| Crystal | Symmetry | Case | Method | Remark | Result |
|---|---|---|---|---|---|
| the aqueous reaction HF + GeF3(SiH3) → GeF4 + SiH4 | - | undissociated molecules at 1 mol/L in pure water, no explicit solvent | DLPNO-CCSD(T)/CBS//B3LYP-D4 plus ωB97M-V/SMD solvation | checked against only a few measurements; the continuum hydrates HF too weakly | free energy of reaction ΔG_r (T = 25 °C) 12.6 kJ/mol |
| reaction MoH2Cp2* → MoH2(cyclo[CCHCHCHCH])(Cp)* + H* on Mo(110) precovered with 11.4 NH per nm² | - | 1.75 nm² of surface per periodic cell | RPBE//rev-vdW-DF2 | the layer rearranges into a higher form than its reference, and a lower one may exist; the barrier may be too low, as DFT didn't follow the whole path | saddle-point energy with respect to the gaseous reactant 3.23 eV |
| ionization equilibrium [OsO4] + H2O ⇌ H⁺ + [OsO4(OH)]⁻ in water | - | - | ωB97M-V/C-PCM//B3LYP-D4 with no outer waters and a literature proton hydration energy | the same calculation in ωB97M-V/SMD missed its lab check | pKa (25 °C) 15.2 |
| germanium replacing one silicon atom in the topmost atomic plane of the cobalt/silicon-terminated (110) surface of CoSi2 | - | - | BEEF-vdW on rescaled rev-vdW-DF2 geometries | the same calculation in rev-vdW-DF2 missed its lab check on pure metals | Ge_Si defect formation energy with chemical potentials from solid Ge and solid Si 0.03 eV; ΔE_seg (this site minus the equivalent site at 3.8 Å depth) -0.71 eV |
| bare W(110) versus amorphous Si3N4 with 4.3 NH2 and 4.3 NH per nm² | - | initial uptake of methoxo(methyl)bis(methylcyclopentadienyl)hafnium after the inhibitor 3-hexyne (100 Pa; a full layer wherever it stays), precursor at 10 Pa | transition-state theory on optB88-vdW//r2SCAN+rVV10 (no better than guessing on published processes) | r2SCAN+rVV10 missed its lab check on sticking probabilities; first steps on ideal surfaces, not a film's selectivity; one patch of a glass that a learned potential made; the slab has a lower form; this approach missed its lab check on selectivity; uptake on W(110) is rough | log10 of the uptake rate ratio of W(110) to Si3N4 at 150 °C -13.1; log10 of the uptake rate ratio of W(110) to Si3N4 at 250 °C -10.4; log10 of the uptake rate ratio of W(110) to Si3N4 at 350 °C -8.6 |
| the aqueous cleavage of the Ge-Sn bond of Ge(OH)3-SnH3 (a cluster model of GeSn) by HF | - | 3 further explicit waters, etchant at 1 mol/L, associative path | ωB97M-V/SMD//B3LYP-D4 | this method missed its lab check | free energy of the pre-reaction complex with respect to the isolated reactants at 25 °C 21.0 kJ/mol; G(TS1) − G(separated reactants) for Ge–F formation at 25 °C 59.5 kJ/mol; ΔG for forming the first intermediate, an adduct, from the separate reactants at 25 °C 50.7 kJ/mol; relative Gibbs energy ΔG of INT2 (bond cleaved, incoming group bound to the central atom, 25 °C, separated reactants as zero) 126.8 kJ/mol; Gibbs free energy change at 25 °C from the isolated reactants to the third transition state (transfer of hydrogen) 135.0 kJ/mol; G(product complex) − G(separated reactants) at 25 °C 32.7 kJ/mol |
| metallic rhodium | - | diffusion of rhodium-site silver via rhodium vacancies, path: the lowest for long-range travel | GGA-PBEsol | this method missed its lab check | activation volume for migration (positive when the barrier increases with pressure) 2.7 Å³; dE_m/dε for in-plane biaxial strain, (111) plane (ε > 0 in tension, min. over orientations) -92 meV/%; strain derivative of the migration barrier for biaxial strain in the (111) plane (tensile positive), maximum over orientations -57 meV/%; min. dE_m/dε over orientations (uniaxial stress ∥ [100], tensile ε > 0) -138 meV/%; maximum strain derivative of the migration barrier over orientations, uniaxial stress along [100] (tensile strain positive) 51 meV/% |
| wurtzite-structure GaN containing 4.17 at.% zinc and 4.17 at.% silicon relative to total cations | - | zero external stress, random alloy modelled by one Ga44Zn2Si2N48 SQS, no domain walls | r²SCAN | not checked against measurements | elastic tensor component C11 360 GPa; elastic tensor component C12 132 GPa; elastic tensor component C13 95 GPa; elastic tensor component C33 399 GPa; elastic tensor component C44 97 GPa |
| amorphous 2:1:2 indium-gallium-zinc oxide | - | Ga atom (neighbours O at 1.85, 1.87, 1.94, 1.98 and 1.98 Å; nearest metal Ga at 2.81 Å; 2.54 Å from the defect) at interstitial H (charge +1; as a hydroxyl; nearest metals Ga at 2.3 Å, Ga at 2.5 Å, Zn at 2.7 Å, Ga at 3.3 Å and In at 3.3 Å) | r2SCAN ΔSCF | not checked against measurements; a learned potential made the glass; includes a lasting rearrangement of the glass; without the cell's charged background, about 0.2 eV higher per unit of positive charge | Ga 2p chemical shift in binding energy, referenced to the average of all Ga sites in the defect-free film -0.02 eV |
| ruthenium monoaluminide | Pm-3m, no. 221 | vacancy-mediated tin diffusion, on the Al sublattice, in a pair with one Al vacancy | r²SCAN | a structure wasn't relaxed in its final electronic state | q_Bader(Sn) at the transition state 0.75 e; magnetic moment of Sn at the transition state 0.0 μB; relaxation volume at the saddle point 8.4 Å³; shortest Sn-Ru interatomic distance at the saddle point 2.45 Å |
| antipolar orthorhombic Pbca ZrO2 with cation fractions of 6.25% yttrium and 6.25% tantalum | - | no applied stress, one SQS realization with cell contents Zr28Y2Ta2O64 | r2SCAN+rVV10 | - | effective CN of Y 6.9; average bond length l_av of Y 2.266 Å; effective CN of Zr 6.8; average bond length l_av of Zr 2.149 Å; effective CN of Ta 6.8; average bond length l_av of Ta 2.053 Å |
| ZrCl4 on TiN(111) with θ(O) = 1 ML in the next N lattice positions and θ(H) = 1/3 ML on top of the O | - | adsorbed as the whole molecule, 1.08 per square nanometre | r2SCAN+rVV10 | an idealized termination | net QTAIM charge of the adsorbate -0.07 e; ΔΦ 2.08 eV |
| amorphous gallium zinc oxide with an atomic Ga:Zn ratio of 1:5 | - | Zn atom (neighbours O at 1.88, 1.95, 1.97 and 2.08 Å; nearest metal Zn at 2.70 Å; 4.21 Å from the defect) at interstitial H (charge 0; as H on metal; nearest metals Zn at 1.8 Å, Zn at 1.8 Å, Zn at 2.6 Å, Zn at 2.7 Å and Zn at 3.1 Å) | r²SCAN | a learned potential made the glass; the structure isn't a minimum in HSE06; the isotropic part lacks core polarization; this form is never the stable one in HSE06 | zinc-67 isotropic hyperfine constant -8.5 MHz; smallest-magnitude principal component of the zinc-67 hyperfine interaction -5.7 MHz; intermediate-magnitude principal component of the zinc-67 hyperfine interaction -9.5 MHz; principal ⁶⁷Zn hyperfine coupling constant of largest magnitude -10.3 MHz |
| gas-phase reaction ZrFCl3 → ZrCl3 + F | - | - | ωB97M-V//PBE0-D3(BJ) | not checked against measurements | bond dissociation enthalpy at 298 K 629.7 kJ/mol; Gibbs free energy change of the reaction at 298 K and 1 bar 589 kJ/mol; Gibbs free energy change of the reaction at 500 K and 1 bar 562 kJ/mol; Gibbs free energy change of the reaction at 700 K and 1 bar 536 kJ/mol |
| Cl* on clean β-Mo2N(001) | - | coverage of 0.69 nm⁻² | rev-vdW-DF2 | the same calculation in r2SCAN+rVV10 missed its lab check; the surface is metastable, as it has a lower form; a bond of the surface opens | electronic adsorption energy ΔE_ads, exothermic negative -4.18 eV; adsorption energy with respect to 1/2 Cl2(g) -2.76 eV |
| H/4H-SiC(0001) at a coverage of one H on every surface Si site | - | etch step (*C)3SiH + NF2(g) → (*C)3Si• + NHF2(g) (NF2• taking H), computational cell spanning 0.98 nm² in the surface plane | transition-state theory on HSE06-D3(BJ)//r2SCAN+rVV10 with a ωB97M-V cluster correction | r2SCAN+rVV10 missed its lab check on barriers; on the hexagonally stacked one of this polytype's two terraces; semilocal DFT tends to lower or remove radicals' barriers; the products lie above the transition state | log₁₀ of the barrier-crossing rate (s⁻¹ per free site) from the gas phase at 25 °C and 1 Torr -12.4; log₁₀ of the barrier-crossing rate (s⁻¹ per free site) from the gas phase at 250 °C and 1 Torr -5.9; log₁₀ of the barrier-crossing rate (s⁻¹ per free site) from the gas phase at 600 °C and 1 Torr -2.3; decadic logarithm of the barrier-crossing rate constant in s⁻¹ from the adsorbed state at 25 °C -3.8 |